[DFT-PBEsol] trigonal La2Pd6B in P-3m1: volume = 17.1 Å³/atom
[DFT-PBEsol] orthorhombic EuMg2Si2 in Fmmm: volume = 20.8 Å³/atom
[MACE-MPA-0 (machine-learned potential)] monoclinic La4Ni3PtSn2 in Cm: volume = 23.7 Å³/atom
[DFT-PBEsol] CaNiSb2 in P4/nmm: volume = 22.4 Å³/atom
[DFT (r2SCAN)] cubic Hf4NiPd7Sn4 in P-43m: volume = 17.3 Å³/atom
[r2SCAN+D3(BJ)] Bi2SSe2 in C2/m: volume = 28.0 Å³/atom
[r2SCAN+D3(BJ)+SOC] GaIn3AlN5 in Imm2: volume = 13.4 Å³/atom
[DFT-PBEsol] triclinic Ir2Rh3NiPt in P-1: volume = 13.5 Å³/atom